DFT results

With r2SCAN, we obtain for an ErAs contact on InAs(110) an interface energy of 0.902 J m⁻².
With r2SCAN, we obtain for Ti5Ge3 on Si(110) an interface energy of 0.0452 J m⁻².
With r2SCAN, we obtain for Os on Si(001) an interface energy of 1.03 J m⁻².
With r2SCAN, we obtain for a Zn contact on BeTe(110) an interface energy of 0.449 J m⁻².
Calculations on Au on In2AsP(001) with r2SCAN yield an interface energy of 0.384 J m⁻².
With r2SCAN, we obtain for NbB2 on BeTe(110) an interface energy of 1.49 J m⁻².
With r2SCAN, we obtain for a Pd₂Si contact on InGaAs₂(001) an interface energy of 0.969 J m⁻².
With r2SCAN, we obtain for a Ta contact on Ge(110) an interface energy of 0.945 J m⁻².
With r2SCAN, we obtain for a Pd contact on BeTe(110) an interface energy of -0.473 J m⁻².
Calculations on a C₄₉-TiSi₂ contact on AlAs(001) with r2SCAN yield an interface energy of 0.811 J m⁻².
With r2SCAN, we obtain for a Hf contact on Cd₂SeTe(110) an interface energy of -0.0246 J m⁻².
With r2SCAN, we obtain for an Y contact on CdTe(110) an interface energy of -2.07 J m⁻².
Calculations on Er3Si5 on AlSb(001) with r2SCAN yield an interface energy of 0.297 J m⁻².
Calculations on a TiAl contact on AlP(001) with r2SCAN yield an interface energy of 0.587 J m⁻².
With r2SCAN, we obtain for IrSi on SiGe(001) an interface energy of 1.16 J m⁻².
Calculations on a Ga contact on BAs(110) with r2SCAN yield an interface energy of 0.956 J m⁻².